Calculated properties

InGaZnO4 in the amorphous phase, Zn atom (with a share of the trapped electrons; neighbours O at 2.07, 2.09 and 2.11 Å; nearest metal Zn at 2.79 Å; 1.62 Å from the defect) at an O vacancy (charge 0; the missing O was bonded to 1 In and 3 Zn; nearest metals Zn at 1.6 Å, In at 1.7 Å, Zn at 1.8 Å, Zn at 2.8 Å and Zn at 3.3 Å) / LAK on r²SCAN geometries (remark: such values missed their lab check; a learned potential made the glass; includes a lasting rearrangement of the glass) / quadrupole coupling C_Q of ⁶⁷Zn: -13.7 MHz / field-gradient asymmetry η: 0.36